## hexagonal yttrium fluoroselenide [P-6m2]
LAK results
hole conductivity effective mass (directional harmonic mean): 0.577 m₀